According to GGA-PBEsol, Al₃CoNi₂ (space group #123) has a volume of 11.6 Å³ per atom.